Calculated properties

formula, method, remark, segregation energy referenced to the solute's lowest-energy site in bulk W (negative values favor segregation) [eV]
O diffusion along the Σ9 (221)[1-10] symmetric tilt grain boundary in bcc W, DFT-PBEsol, the same calculation in r2SCAN missed its lab check, -3.47